DFT results

| Compound | System | Functional | Remark | Result |
|---|---|---|---|---|
| Mo substituting for Ni at the Σ5 (310)[001] symmetric tilt grain boundary in fluorite NiSi2 | one solute atom per 0.92 nm² | RPBE | not checked against measurements; the solute relaxes over 1 Å off that site | segregation energy at the most stable site, relative to a substitutional site in bulk NiSi2 (negative = favorable segregation) -0.94 eV |
| NiSi2(111)/TiN(111) coincidence interface with Si and N terminations respectively, P on a Si site | solute on an Si site 2.0 Å from the interface, one per 0.88 nm², 7:12 cell match, 10.9° rotation, TiN strain -2.8% and -2.8% | r2SCAN | not checked against measurements; an idealized interface, with no sites tried inside the TiN | solute binding energy relative to a substitutional site in bulk NiSi2, negative if bound -0.87 eV |